Task: estimate the DFT (r2SCAN) result for Ir2CeSi (I41/amd).
Answer: average atomic basin volume of cerium from Bader analysis 18.7 Å^3, average atomic basin volume of iridium from Bader analysis 22.7 Å^3 and average atomic basin volume of silicon from Bader analysis 9.4 Å^3

Task: estimate the r2SCAN+rVV10 result for C12H7N2O7Pr (Cc).
Answer: ΔE(VB1–VB2) 0.00 eV